r2SCAN predicts that trirutile Ta₂CuO₆ has a tensile strain at the peak stress of 21 % and an ideal tensile strength along c of 35.2 GPa.
r2SCAN gives CuNb2O6 in P42/mnm a tensile strain at the peak stress of 5 % and an ideal tensile strength along c of 12.1 GPa.